Calculated properties

Q: What does PET-MAD-S 1.6 (machine-learned potential) give for TaMoInC (space group P-6m2) (remark: without LO-TO splitting)?
A: The highest optical phonon frequency at Γ is 630 cm-1.

Task: estimate the PET-OMAD-S (machine-learned potential) result for MgCu2S2 (space group R-3m).
Answer: cell volume per atom 15.5 A^3/atom

Task: estimate the PBEsol result for Fe4CoGa (space group P4/mmm).
Answer: cell volume per atom 11.3 A^3/atom

Task: estimate the r2SCAN+D3(BJ) result for Ga3BP3Bi (space group Amm2).
Answer: hole conductivity effective mass (directional harmonic mean) 0.152 m_e

Q: What does r2SCAN+D4 give for Rb4TeSe (space group P4/mmm) (remark: without LO-TO splitting)?
A: The highest optical phonon frequency at Γ is 98 cm-1.

Task: estimate the r2SCAN result for Sc2InN3 (space group P-3m1) (pressurized to 4 GPa) (remark: without LO-TO splitting).
Answer: highest optical phonon frequency at Γ 646 cm-1

Q: What does r2SCAN+D3(BJ) give for BaLuAgSe3 (space group Cmcm)?
A: The hole conductivity effective mass (directional harmonic mean) is 0.441 m_e.

Task: estimate the r2SCAN result for Fr2Na3Cl5 (space group C2/m).
Answer: cell volume per atom 31.2 A^3/atom

Task: estimate the HSE06 result for Sc4As3Te (space group Cmmm).
Answer: cell volume per atom 21.5 A^3/atom

Task: estimate the TASK result for RbAgSe (space group P4/nmm).
Answer: electron effective mass 0.30 m_e

Task: estimate the MACE-MPA-0 (machine-learned potential) result for ScNbP2 (space group R-3m) (lattice parameters set to ScZrP2 values) (remark: without LO-TO splitting).
Answer: highest optical phonon frequency at Γ 318 cm-1

Task: estimate the EV93 result for Ca2AlGaSb2O10 (space group C2).
Answer: average ε∞ 3.389 and orientationally averaged refractive index in the long-wavelength limit 1.841